DFT results

| formula | symmetry | case | theory | change in volume [%] |
|---|---|---|---|---|
| tetragonal Ba2PbSn3O9 | P4/mmm, no. 123 | external pressure of 7.5 GPa | r2SCAN meta-GGA | -4.087 |
| trigonal In4AlBN6 | P3m1, no. 156 | external pressure of 16 GPa | DFT (PBEsol) | -8.517 |
| trigonal ordered Hg0.5Zn0.5S | P3m1, no. 156 | external pressure of 1 GPa | r2SCAN meta-GGA | -1.474 |
| trigonal Pb2HgSe3 | P-3m1, no. 164 | external pressure of 1.5 GPa | DFT (PBE) | -2.781 |
| trigonal GaB3As2Sb2 | P3m1, no. 156 | external pressure of 8 GPa | DFT (PBEsol) | -6.823 |
| tetragonal Na3V6N11 | P4bm, no. 100 | external pressure of 12 GPa | DFT (PBEsol) | -19.45 |
| MgCdSn2O6 | R3 | at 8 GPa | DFT (PBE) | -5.399 |
| rhombohedral LiAg3H4F8 | R-3m, no. 166 | external pressure of 1.5 GPa | DFT (PBEsol) | -3.306 |
| stishovite (SiO2) | - | external pressure of 4 GPa | DFT (PBEsol) | -1.334 |
| hexagonal LiZnB2 | P-6m2, no. 187 | external pressure of 4 GPa | DFT (PBE) | -3.768 |
| tetragonal V2O2Te | I41md, no. 109 | external pressure of 10 GPa | DFT (PBEsol) | -15.94 |
| hcp Co | P63/mmc, no. 194 | external pressure of 5 GPa | DFT (PBEsol) | -1.846 |
| hexagonal AlB2N3 | P63/mmc, no. 194 | external pressure of 3 GPa | PBE+D3(BJ) | -8.175 |
| TeSO6 | R-3 | at 1.5 GPa | DFT (PBEsol) | -1.104 |
| trigonal LiNbO2 | P3m1, no. 156 | external pressure of 6 GPa | PBE+D3(BJ) | -4.253 |
| rhombohedral Ag2Nb2O3Se3 | R3, no. 146 | external pressure of 4 GPa | DFT (PBE) | -5.493 |